Calculated properties

We ran r2SCAN meta-GGA on Zn$_2$Si$_2$BN$_5$ in P2$_1$ (species: H2 H2O) and found that its negative of the reaction energy for H$_2$ uptake is 0.09 eV per molecule, its H$_2$ mass uptake (step 1) is 1.51 %, its negative of the reaction energy for H$_2$O uptake is 1.37 eV per molecule and its H$_2$O mass uptake (step 1) is 26.9 %. When TcO3 in Pmmm (species: H2 O2) is calculated with r2SCAN meta-GGA, the negative of the reaction energy for H$_2$ uptake is 2.49 eV per molecule, the H$_2$ mass uptake (step 1) is 0.22 %, the negative of the reaction energy for O$_2$ uptake is 1.48 eV per molecule and the O$_2$ mass uptake (step 1) is 5.5 %. We ran r2SCAN meta-GGA on Zr$_6$CoSb$_2$ in P$\bar{6}$2m and found that its negative of the reaction energy for H$_2$ uptake is 1.58 eV per molecule and its H$_2$ mass uptake (step 1) is 0.71 %. When Zr$_6$NiSb$_2$ in P$\bar{6}$2m (species: H2, start: crystal) is calculated with DFT (PBE), the negative of the reaction energy for H$_2$ uptake is 1.44 eV per molecule and the H$_2$ mass uptake (step 1) is 0.55 %.